First-principles data

With hybrid DFT (HSE06), we obtain for interstitial Si near the interface of SiO2 on Si(001) (model 3) (at a depth of 0.2 Å in amorphous SiO₂ from interface 1, first shell of 2 O + 2 Si for defect charge +2 and 1 O + 2 Si for 0) (remark: one site in one model; the defect moves or rebonds away from this site; its depth differs with its charge; this method missed its lab check; includes rebonding) an ε_vert(+1→0) − EV(Si) of 0.74 eV, an E(q = 0, geometry of q = +1) − E(q = 0, relaxed geometry) of 0.61 eV, an ε_vert(0→+1) − EV(Si) of -0.14 eV, an E(q = +1, geometry of q = 0) − E(q = +1, relaxed geometry) of 0.27 eV and a mass-weighted atomic displacement on charge capture or emission, ΔQ (+1/0) of 5.5 amu^½ Å.